compound & case & functional & remark & initial-state O 1s core-level binding energy shift relative to the O average in the defect-free film [eV] & initial-state O 1s core-level binding energy shift relative to the same atom in the defect-free structure [eV] \\
\hline
low-density amorphous InGaZnO$_4$ (5.53 g/cm³) & O atom (bonded to 2 In and 1 Zn; to 3 In without the defect; 2.87 Å from the defect) at an O vacancy holding one H (charge -1; as H on metal; the missing O was bonded to 3 In and 1 Ga; nearest metals Ga at 1.9 Å, In at 2.6 Å, In at 2.7 Å, In at 3.1 Å and Ga at 3.2 Å) & r2SCAN & not checked against measurements; a learned potential made the glass; metals trap two of the electrons, and in HSE06 such forms are almost never as stable as charge +1; includes a lasting rearrangement of the glass; without the cell's charged background, about 0.2 eV higher per unit of positive charge; with the core hole its sign may differ & -0.21 & 0.20 \\